Calculated properties

## tetragonal Nb2OsH2 (I4/mmm)
HSE results
highest vibration at Γ, without the longitudinal shift, in HSE06: 1305 cm⁻¹

## tetragonal Sr4As2O (I4/mmm)
r²SCANh results
volume: 27.4 Å³/atom

## tetragonal TiWCu (P4/nmm), (110) surface plane
GGA-PBEsol results
surface energy: 2.51 J/m2

## diopside-type CaMgGe2O6
r²SCAN results
shear modulus: 59 GPa
Young's modulus: 148 GPa

## fergusonite lanthanum niobate
r²SCAN+rVV10 results
shear modulus: 50 GPa
Young's modulus: 133 GPa

## monoclinic PbSc2Te4 (C2/m)
Boltzmann equation in r²SCAN+rVV10 results
share of the lattice thermal conductivity that is tunnelling between modes at 300 K by the Boltzmann equation in r2SCAN: 7.36 %
ratio of the lattice thermal conductivity in r2SCAN with dispersion forces at 300 K in the best direction to that in the worst: 1.67
lattice thermal conductivity in r2SCAN with dispersion forces at 300 K in the worst direction: 1.01 W/(m K)
mean width of the phonons, as a share of their frequency, in r2SCAN with dispersion forces at 300 K: 2.9 %
mean lattice thermal conductivity at 300 K by the Boltzmann equation in r2SCAN: 1.30 W/(m K)

## monoclinic BaSnI4 (P2/c)
AMSET without the carriers' screening of phonons (r²SCAN's bands fitted to HSE06's, with spin-orbit coupling) results
mobility of electrons at 900 K by AMSET: 0.0 cm²/(V s)
peak power factor with electrons at 900 K by AMSET: 0.7 μW/(cm K²)
Seebeck coefficient with 10¹⁹ electrons per cm³ at 900 K by AMSET: -555 μV/K
peak figure of merit with electrons at 900 K for an assumed lattice: 0.06
mobility of electrons at 900 K by AMSET along the second-best axis: 0.0 cm²/(V s)
rate at which polar phonons scatter electrons in the pure crystal at 900 K: 2212.3 per ps

## Co2TiGe (Fm-3m)
r²SCAN results
width of the hyperbolic range of photon energy: 0.00 eV
chroma C*: 7
lightness L*: 78
redness a*: -4
yellowness b*: -6
least plasma energy over polarisations: 2.95 eV

## orthorhombic CaTi2SnO6 (Pmc2_1)
the Bethe-Salpeter equation (on r²SCAN's bands) results
binding energy of the lowest singlet exciton by the Bethe-Salpeter equation: 0.301 eV
separation of the lowest singlet from the first that isn't dark: 0.000 meV
height of the lowest singlet exciton above the lowest triplet: 34.2 meV

## CaTiAs2 (R-3m)
anisotropic Eliashberg theory in r²SCAN results
superconducting temperature by anisotropic Eliashberg theory in r2SCAN, with any correction for spin-orbit coupling: 0.0 K

## monoclinic Tl4As2O7 (C2/c)
r²SCAN+rVV10 results
density: 7.88 g/cm³
energy above competing phases: 10 meV/atom
cohesive energy: 3.95 eV/atom

## Sc6In2O (Fm-3m)
r²SCAN results
formation energy: -1.04 eV/atom